crystal & case & functional & remark & quadrupole coupling constant of ⁶⁷Zn [MHz] & EFG asymmetry parameter η & spin density integrated over the atom's Voronoi cell [electrons] & local s-channel spin population (PAW-sphere projection) [electrons] & spin-up minus spin-down p occupation in the atom's PAW sphere [electrons] & N$_{d}$↑ − N$_{d}$↓ in the atom's PAW sphere [electrons] \\
\hline
ZnO & O-site C ($\mathrm{C_{O}}$), charge +1, spin 3/2, about C3v symmetry, nucleus: Zn with 3 O at 1.93 to 1.94 Å and 1 C at 2.14 Å, 2.14 Å from the atom with the most spin, mean of 3 alike & HSE & this charge is never the stable one & 32.7 & 0.08 & 0.110 & 0.001 & 0.038 & 0.051 \\